Computed values

crystal & case & theory & remark & result \\
\hline
α-cristobalite SiO2(101) with 4.9 single silanols per nm² & O atom (in C6H17HfN2O2; bonded to O and Hf) of the adsorbed product of the step O-Hf(NEtMe)3* + H2O2 → O-Hf(NEtMe)2(OOH)* + HNEtMe (earlier: Hf(NEtMe)4 binds at O-H and loses NEtMe as HNEtMe), coverage 0.61 per nm² & r2SCAN on r2SCAN+rVV10 geometries & the product may have lower forms & Bader charge of O (ground state) -0.60 e \\
near-interface V_O at the 4H-SiC(11$\bar{2}$0)/SiO$_{2}$ interface & 0.6 Å into the amorphous SiO2 from interface 1, at a site bonded to 2 Si & HSE & one site in one model; shallow levels aren't counted & stable charge with the Fermi level at the VBM of 4H-SiC 2 e; stable charge with the Fermi level at the CBM of 4H-SiC 0.00 e \\
SiO adsorbed on the Al-terminated θ-CuAl$_{2}$(001) surface & - & optB88-vdW//rev-vdW-DF2 & the same calculation in rev-vdW-DF2 missed its lab check on binding energies & harmonic free energy of adsorption at 10 Pa (200 °C) -1.39 eV; harmonic free energy of adsorption at 10 Pa (300 °C) -1.14 eV; harmonic free energy of adsorption at 10 Pa (400 °C) -0.89 eV \\
Ni_Si at the (111) twin boundary of MnP-type NiSi & substituting for Si 1.6 Å from the boundary plane, one antisite atom per 1.14 nm² & r²SCAN & not checked against measurements & segregation energy from a substitutional site in bulk NiSi (negative if bound) 0.29 eV \\
gas-phase dissociative ionization e⁻ + GaMe2Br → GaMe2⁺ + Br + 2 e⁻ & - & PBE0-D3(BJ)//ωB97X-D3(BJ) & not checked against measurements & thermochemical threshold energy at 0 K 10.01 eV \\
substitutional N on an O site with added F near the amorphous Al$_{2}$O$_{3}$/amorphous InGaZnO$_{4}$ interface & 6.5 Å into the amorphous InGaZnO4 from interface 1 & HSE & one site in one model; a metastable level; the glass itself may hold the carrier; this method missed its lab check & transition level above valence band of amorphous InGaZnO4 (-1/-2) 1.84 eV \\
amorphous Hf$_{2}$Si$_{2}$O$_{5}$N$_{2}$ network & reaction Si-O + HF → Si-F + H-O of one molecule with one Si-O bond, at one 1.68 Å bond picked as typical, with the attacked Si bonded to 2 O and 2 N, and the leaving O to 1 Si and 2 Hf at angles of 92° and 127° to the bond, in the product & r2SCAN+rVV10 & a learned potential made the glass; other bonds change too; the attacked bond doesn't fully break & Bader charge of the attacked Si 3.16 e; Bader charge of the leaving O -1.40 e; Bader charge of the molecule's F -0.87 e; Bader charge of the transferred H 0.63 e \\
the gas-phase dissociative electron attachment e⁻ + IrCl3Br → IrCl3 + Br⁻ & - & CCSD(T)//ωB97X-D3(BJ) & not checked against measurements; a ground state's spin is unsure & thermochemical threshold energy at 0 K -1.59 eV \\